r2SCAN meta-GGA predicts that indium dissolved at low concentration in Hf$_2$Ag in I4/mmm, no. 139 (remark: it replaces Ag; with a chemical potential of -0.32 eV for the replaced atom) has an impurity solution energy relative to its pure element of -0.61 eV.

r²SCAN with HSE06 band edges gives Li$_{Zn}$ in ZnBe$_3$Te$_4$ in P$\bar{4}$3m, no. 215 (Δμ at the growth limit of lowest defect ΔH$_f$) a formation energy for E$_F$ in the middle of the band gap of -0.14 eV.

r2SCAN meta-GGA gives the Ta$_3$Si$_2$(110) surface in P4/mbm, no. 127 (outermost layer a half layer of Ta$_2$Si$_2$, subsurface Si) a surface energy of 2.5 J m-2.

r²SCAN with HSE06 band edges predicts that O vacancy in Mg2Ti3O8 in P63mc (site 6c at 0.16 0.84 0.27) (remark: further charges may be stable) has a number of unpaired electrons in the +2 charge state of 0.00 and a number of unpaired electrons in the +1 charge state of 1.

RPA+ on r²SCAN's orbitals gives hafnium interstitial migration in wurtzite aluminum nitride (+4 charge state) (remark: In r2SCAN a form with the displaced host atom further from the guest, or the host further rearranged, lies up to 0.6 eV below the lowest compact form; this method missed its lab check) a barrier height for (0 0 1) in-plane migration of 1.78 eV.

r²SCAN with HSE06 band edges gives P$_{Si}$ in silicon carbide (SiC) in P3m1, no. 156 (growth environment in which the defect forms most readily, lattice site 1b (1/3, 2/3, 0.6)) a ΔE$_f$(q = +1) with the Fermi energy at the VBM of -1.42 eV and a ΔE$_f$(q = 0) with the Fermi energy at the VBM of 1.16 eV.

HSE06 hybrid DFT predicts that the (10-1) surface of LiSrBO3 in P21/c (ending in LiO over O, from the bulk band edges) has a valence band maximum below the vacuum level of 6.0 eV.

r2SCAN meta-GGA predicts that the (001) surface of CaNb3O8 in Cm (ending in O over 2 O) has a vacuum work function of 2.7 eV.

r²SCAN+rVV10 predicts that the CdAl$_4$Sb$_4$S(01$\bar{1}$20) surface in R3m, no. 160 (outermost layer CdS, subsurface Al$_4$Sb$_4$, from the bulk band edges) has a valence band maximum below the vacuum level of 5.2 eV.

r²SCAN with HSE06 band edges gives K vacancy in KErO2 in R-3m (remark: further charges may be stable) a zero-phonon transition energy for electron capture by the q = 0 defect of 4.69 eV, a Franck–Condon shift for electron capture at charge 0 of 0.99 eV, an avg. phonon energy (e⁻ capture at q = 0) of 43 meV, a lower limit of the Huang-Rhys parameter for electron capture at q = 0 of 22.8, a classical barrier height E$_b$ for radiationless electron capture at defect charge 0 of 3.48 eV and a luminescence band maximum for radiative capture of an electron by the defect with charge 0 of 3.71 eV.

r2SCAN meta-GGA gives the CuAuF$_4$(001) surface in P$\bar{1}$, no. 2 (outermost layer Au, subsurface F) an outward shift δz of outer Au atoms with respect to mid-slab of -1.07 Å.

DD-RSH-CAM predicts that V$_{S}$ in zincblende zinc sulphide has a (2+/0) defect level above the top of the valence band of 1.98 eV, a (2+/0) defect level below the bottom of the conduction band of 2.11 eV, a (0/−) defect level above the top of the valence band of 3.66 eV, a (0/−) defect level below the bottom of the conduction band of 0.43 eV, a (−/2−) defect level above the top of the valence band of 3.87 eV and a (−/2−) defect level below the bottom of the conduction band of 0.21 eV.

r2SCAN meta-GGA predicts that the BaMg$_3$Ge$_2$(100) surface in C2/m, no. 12 (outermost layer Mg, subsurface Ge, Mg and Ba) has an outward shift δz of outer Mg atoms with respect to mid-slab of 0.10 Å.

r2SCAN meta-GGA predicts that aluminum dissolved at low concentration in MnFe$_6$Ga$_6$ in Immm, no. 71 (remark: it replaces Ga; with a chemical potential of -0.14 eV for the replaced atom) has an impurity solution energy relative to its pure element of -0.34 eV.

r2SCAN meta-GGA gives the C49-titanium disilicide(001) surface (outermost layer TiSi$_2$, subsurface TiSi$_2$) a surface energy of 1.6 J m-2.

r²SCAN with HSE06 band edges predicts that interstitial H in celestine (SrSO4) in Pnma has a (+/−) defect level above the top of the valence band of 4.23 eV and a (+/−) defect level below the bottom of the conduction band of 3.87 eV.

r²SCAN with HSE06 band edges gives Ta$_{Zr}$ in orthorhombic-I zirconium dioxide in Pbca, no. 61 an emission FWHM at 300 K for hole capture in charge state 0 of 0.59 eV.

r²SCAN+rVV10 with HSE06 band edges gives V$_{Cs}$ in double perovskite Cs$_2$NaErCl$_6$ (remark: further charges may be stable; 4f levels left out) a (0/−) defect level above the top of the valence band of 1.45 eV and a (0/−) defect level below the bottom of the conduction band of 5.26 eV.

r2SCAN meta-GGA predicts that a substitutionally disordered alloy of (In$_x$Gd$_{1-x}$)$_2$O$_3$ (x = 0.125) in Ia$\bar{3}$, no. 206 has a mean abs. μ$_{spin}$ in Gd spheres of 6.85 μ_B.

r2SCAN meta-GGA gives the (001) facet of karrooite (magnesium dititanate) in Cmcm, no. 63 (outermost layer O, subsurface TiO, from the bulk band edges) a valence band maximum below the vacuum level of 7.4 eV.

r2SCAN meta-GGA gives the La$_2$NiRh$_2$(001) surface in Cmce, no. 64 (outermost layer La, subsurface 2 Rh) a vacuum work function of 2.2 eV.

r²SCAN with HSE06 band edges gives C on N's site in Ge3N4 in P31c (site 2a at 0 0 0.3) a (+/0) defect level above the top of the valence band of 1.69 eV, a (+/0) defect level below the bottom of the conduction band of 2.10 eV, a (0/−) defect level above the top of the valence band of 2.27 eV and a (0/−) defect level below the bottom of the conduction band of 1.53 eV.

r²SCAN with HSE06 band edges predicts that Sn$_{Li}$ in wurtz-stannite Li$_2$CdSnS$_4$ has a PL FWHM (300 K, electron capture, initial charge +2) of 0.46 eV.

r2SCAN meta-GGA predicts that the (10$\bar{1}$) facet of Gd(SO$_4$)(OH) in P2$_1$/c, no. 14 (outermost layer O (out of O$_4$H$_2$), subsurface O (out of GdO), S, O, Gd (out of GdO), O, O$_3$H$_2$ (out of O$_4$H$_2$) and O, from the bulk band edges) has a conduction band minimum below the vacuum level of 3.4 eV.

r2SCAN meta-GGA gives indium interstitial migration in zincblende cadmium telluride (+1 charge state) (remark: this method missed its lab check) a migration energy for three-dimensional diffusion of 0.80 eV.

r2SCAN meta-GGA predicts that Al$_{Ge}$ in alpha-quartz germania has a (+/0) defect level above the top of the valence band of -0.09 eV and a (0/−) defect level above the top of the valence band of 0.84 eV.

r²SCAN with HSE06 band edges gives Si on N's site in In2(CN2)3 in R-3c (remark: further charges may be stable) an emission FWHM at 300 K for hole capture in charge state -1 of 0.55 eV.

HSE06 hybrid DFT gives the orthorhombic perovskite SZO(010) surface in Pnma, no. 62 (outermost layer SrO, subsurface O, from the bulk band edges) a valence band maximum below the vacuum level of 5.1 eV.

r2SCAN meta-GGA gives the NiAs-type IrSb(10$\bar{1}$1) surface (outermost layer Ir, subsurface Sb) a vacuum work function of 4.9 eV.

DD-RSH-CAM gives H$_{i}$ in Ta$_2$O$_3$(TeO$_3$)$_2$ in P2$_1$/c, no. 14 a (+/−) defect level above the top of the valence band of 4.55 eV and a (+/−) defect level below the bottom of the conduction band of 1.31 eV.

HSE06 hybrid DFT predicts that the (011) surface of C4H14CdCl4N2 in P21/c (ending in HCl over H, from the bulk band edges) has a valence band maximum below the vacuum level of 7.1 eV.

r2SCAN meta-GGA gives the (001) surface of Zr4NbC4 in I4/m (ending in Zr4NbC4 over Zr4NbC4) an outward shift δz of outer C atoms with respect to mid-slab of 0.01 Å, an outward shift δz of outer Zr atoms with respect to mid-slab of -0.09 Å and an outward shift δz of outer Nb atoms with respect to mid-slab of -0.08 Å.